Calculated properties

AuMnPd (I4mm) was studied in r2SCAN, where its maximum local magnetic moment equals 4.11 Bohr magnetons, its magnetization equals 0.00 T, its Fermi-level spin polarization magnitude equals 0.0 % and its ferromagnetic stabilization energy relative to the lowest competing magnetic order equals -81.6 meV per magnetic atom.
Within r2SCAN, double perovskite Gd2O6TiZn is found to have a maximum local magnetic moment of 6.85 Bohr magnetons, a magnetization of 0.00 T and a ferromagnetic stabilization energy relative to the lowest competing magnetic order of -2 meV per magnetic atom.
Cr2CsNSe2 (Pmm2) was studied in PBE, where its maximum local magnetic moment equals 2.06 Bohr magnetons, its magnetization equals 0.00 T and its ferromagnetic stabilization energy relative to the lowest competing magnetic order equals -116 meV per magnetic atom.
Within PBE, AsCl3K4Mn (P4/nmm) is found to have a maximum local magnetic moment of 2.19 Bohr magnetons and a magnetization of 0.09 T.
Within r2SCAN, Al2Th3 (P4/mbm) (remark: the magnetic order is undecided) is found to have a maximum local magnetic moment of 0.14 Bohr magnetons, a magnetization of 0.07 T, a Fermi-level spin polarization magnitude of 0.0 % and a ferromagnetic stabilization energy relative to the lowest competing magnetic order of 1 meV per magnetic atom.
Within r2SCAN, CoMnSe3 (Cc) is found to have a maximum local magnetic moment of 3.48 Bohr magnetons, a magnetization of 0.00 T, a Fermi-level spin polarization magnitude of 77 % and a ferromagnetic stabilization energy relative to the lowest competing magnetic order of -81 meV per magnetic atom.
Ba2Mg14Ru3 (R-3m) was studied in r2SCAN, where its maximum local magnetic moment equals 0.73 Bohr magnetons, its magnetization equals 0.10 T, its Fermi-level spin polarization magnitude equals 22 % and its ferromagnetic stabilization energy relative to the lowest competing magnetic order equals 70 meV per magnetic atom.
CrLiS3V (Fddd) was studied in r2SCAN, where its maximum local magnetic moment equals 2.78 Bohr magnetons, its magnetization equals 0.00 T and its ferromagnetic stabilization energy relative to the lowest competing magnetic order equals -56 meV per magnetic atom.
Within r2SCAN+U, Cr3H2O6 (Cm) is found to have a maximum local magnetic moment of 2.35 Bohr magnetons, a magnetization of 0.98 T and a ferromagnetic stabilization energy relative to the lowest competing magnetic order of 5 meV per magnetic atom.
CoKO2 (I-42d) was studied in r2SCAN, where its maximum local magnetic moment equals 2.54 Bohr magnetons, its magnetization equals 0.00 T and its ferromagnetic stabilization energy relative to the lowest competing magnetic order equals -311 meV per magnetic atom.
BeMn2Ni (P4mm) was studied in r2SCAN+rVV10, where its maximum local magnetic moment equals 3.53 Bohr magnetons, its magnetization equals 0.00 T, its Fermi-level spin polarization magnitude equals 2 % and its ferromagnetic stabilization energy relative to the lowest competing magnetic order equals -198.8 meV per magnetic atom.
RbCrCl3 (P21/c) was studied in r2SCAN+rVV10, where its maximum local magnetic moment equals 3.38 Bohr magnetons, its magnetization equals 0.00 T and its ferromagnetic stabilization energy relative to the lowest competing magnetic order equals -6.5 meV per magnetic atom.
ClCo2I3 (C2) was studied in r2SCAN+rVV10, where its maximum local magnetic moment equals 2.36 Bohr magnetons, its magnetization equals 0.00 T and its ferromagnetic stabilization energy relative to the lowest competing magnetic order equals -48 meV per magnetic atom.
Within r2SCAN+rVV10, F3LiV (Fdd2) is found to have a maximum local magnetic moment of 2.19 Bohr magnetons, a magnetization of 0.00 T and a ferromagnetic stabilization energy relative to the lowest competing magnetic order of -141.8 meV per magnetic atom.
Ni2MnO4 (Imma) was studied in r2SCAN, where its maximum local magnetic moment equals 2.83 Bohr magnetons, its magnetization equals 0.51 T and its Fermi-level spin polarization magnitude equals 100 %.
Within r2SCAN, As2GdPd3 (C2/m) (remark: the magnetic order is undecided) is found to have a maximum local magnetic moment of 7.07 Bohr magnetons, a magnetization of 0.00 T, a Fermi-level spin polarization magnitude of 0.0 % and a ferromagnetic stabilization energy relative to the lowest competing magnetic order of -2 meV per magnetic atom.